Within r²SCAN, rhombohedral Mg$_2$ScCr$_3$S$_8$ (R$\bar{3}$m) is found to have a m$_e$* (DOS) of 3.6 m_e, an effective density of states at the conduction band edge at room temperature of 1.7e+20 per cm³, an energy distance to the next-lowest conduction band with the same spin orientation of 0.04 eV, an effective mass of holes of 2.9 m_e, a hole DOS mass m$_{dh}$ of 7.6 m_e and a N$_V$ (300 K) of 5.3e+20 per cm³.
Within r²SCAN, RbLiInF5 (C2/c) is found to have a m$_e$* (DOS) of 0.68 m_e, an effective density of states at the conduction band edge at room temperature of 1.4e+19 per cm³, an E$_{CB2}$ − E$_{CB1}$ of 2.24 eV, an effective mass of holes of 15 m_e, a hole DOS mass m$_{dh}$ of 26 m_e and a N$_V$ (300 K) of 3.3e+21 per cm³.